diamond cubic Si, indium on a lattice site complexed with aluminum on a lattice site, S = 1/2 center, net charge -1, symmetry ~C3v | DD-PBE0 on HSE06 geometries | total spin-up minus spin-down population of the Al atoms: 0.26 electrons | total spin-up minus spin-down population of the In atoms: 0.23 electrons | total spin-up minus spin-down population of the Si atoms: 0.51 electrons
wurtzite AlN (space group P63mc), Si on N's site, charge +2, spin 3/2, about C3v symmetry | PBEsol on HSE06 geometries | total spin-up minus spin-down population of the Al atoms: 0.66 electrons | total spin-up minus spin-down population of the N atoms: 1.00 electrons | total spin-up minus spin-down population of the Si atoms: 1.34 electrons
α-Al2O3 (space group R-3c, #167), oxygen vacancy complexed with a chlorine substitutional on oxygen, charge state 0, total spin 1/2, approximate point group C1 | DD-PBE0 on HSE06 geometries | total spin-up minus spin-down population of the Al atoms: 0.71 electrons | total spin-up minus spin-down population of the Cl atoms: 0.02 electrons | total spin-up minus spin-down population of the O atoms: 0.27 electrons
β-Si3N4, interstitial hydrogen complexed with an aluminum substitutional on silicon, -1 charge state, S = 1/2, symmetry close to Cs | HSE06 (remark: this charge is never the stable one) | total spin-up minus spin-down population of the Al atoms: 0.00 electrons | total spin-up minus spin-down population of the H atoms: 0.80 electrons | total spin-up minus spin-down population of the N atoms: 0.20 electrons | total spin-up minus spin-down population of the Si atoms: 0.00 electrons
HfZrO4 (space group Pc, #7), oxygen vacancy complexed with an aluminum substitutional on zirconium, polar orthorhombic phase, alternating Hf/Zr (001) layers, charge state +2, S = 1/2, O site coordinated by 2 Hf and 2 Zr (average distance 2.19 Å), approximately C1 symmetry | r2SCAN on HSE06 geometries | total spin-up minus spin-down population of the Al atoms: -0.01 electrons | total spin-up minus spin-down population of the Hf atoms: -0.01 electrons | total spin-up minus spin-down population of the O atoms: 1.03 electrons | total spin-up minus spin-down population of the Zr atoms: -0.01 electrons
alpha-quartz SiO2 (space group P3221, #154), fluorine substitutional on oxygen complexed with an aluminum substitutional on silicon, charge state -1, total spin 1/2, approximate point group C1 | HSE06 (remark: this charge is never the stable one) | total spin-up minus spin-down population of the Al atoms: 0.04 electrons | total spin-up minus spin-down population of the F atoms: 0.14 electrons | total spin-up minus spin-down population of the O atoms: 0.26 electrons | total spin-up minus spin-down population of the Si atoms: 0.56 electrons
InGaZnO4 (space group P2/m, #10), gallium vacancy complexed with an aluminum substitutional on gallium, Ga/Zn row ordering, q = -2, S = 1/2, near-Cs symmetry | DD-PBE0 on HSE06 geometries | total spin-up minus spin-down population of the Al atoms: -0.01 electrons | total spin-up minus spin-down population of the Ga atoms: 0.00 electrons | total spin-up minus spin-down population of the In atoms: 0.00 electrons | total spin-up minus spin-down population of the O atoms: 1.01 electrons | total spin-up minus spin-down population of the Zn atoms: 0.00 electrons
rutile TiO2 (space group P42/mnm, #136), oxygen vacancy complexed with an aluminum substitutional on titanium, charge state +2, total spin 1/2, approximate point group C1 | r2SCAN on HSE06 geometries | total spin-up minus spin-down population of the Al atoms: -0.01 electrons | total spin-up minus spin-down population of the O atoms: 1.06 electrons | total spin-up minus spin-down population of the Ti atoms: -0.05 electrons
rutile SnO2 (space group P42/mnm, #136), oxygen vacancy complexed with an aluminum substitutional on tin, +2 charge state, S = 1/2, symmetry close to Cs | r2SCAN on HSE06 geometries | total spin-up minus spin-down population of the Al atoms: -0.01 electrons | total spin-up minus spin-down population of the O atoms: 1.03 electrons | total spin-up minus spin-down population of the Sn atoms: -0.02 electrons
monoclinic HfO2 (space group P21/c), Al on Hf's site next to F on O's site, charge +1, spin 1/2, on the O site with 3 Hf at a mean 2.08 Å, about C1 symmetry | DD-PBE0 on HSE06 geometries (remark: a lower, rearranged state exists) | total spin-up minus spin-down population of the Al atoms: 0.00 electrons | total spin-up minus spin-down population of the F atoms: 0.00 electrons | total spin-up minus spin-down population of the Hf atoms: -0.03 electrons | total spin-up minus spin-down population of the O atoms: 1.03 electrons